When K4CdBi2 (R-3m) is calculated with PBEsol (remark: doubtful), the hole mass (harmonic mean over directions) is 1.253 m_e.

When AuSr$_{2}$As (#166) is calculated with LDA (VWN) (remark: doubtful: the gap is so narrow that the bands may be inverted), the hole mass (harmonic mean over directions) is 0.509 m_e.

We ran PBEsol on MgGe$_{2}$S$_{2}$Se (#71) and found that its hole mass (harmonic mean over directions) is 0.136 m_e.

When HgBeSi$_{2}$P$_{4}$ (#82) is calculated with TASK, the hole mass (harmonic mean over directions) is 0.298 m_e.

We ran BEEF-vdW on MgCu$_{2}$SiO$_{4}$ (#12) (remark: doubtful) and found that its hole mass (harmonic mean over directions) is 3.081 m_e.

When NaRb$_{2}$TeH (#123) is calculated with LDA, the hole mass (harmonic mean over directions) is 0.552 m_e.

We ran PBEsol on KLaSe2 (P-3m1) and found that its hole mass (harmonic mean over directions) is 0.617 m_e, its shear modulus (Hill average) is 17.10 GPa, its Young's modulus (Hill average) is 43.72 GPa, its elastic constant C11 is 64.20 GPa and its elastic constant C12 is 25.62 GPa.

When AlSrNaH$_{6}$ (#216) is calculated with PBEsol, the hole mass (harmonic mean over directions) is 0.553 m_e, the shear modulus (Hill average) is 26.35 GPa, the Young's modulus (Hill average) is 63.86 GPa, the elastic constant C11 is 70.72 GPa and the elastic constant C12 is 20.00 GPa.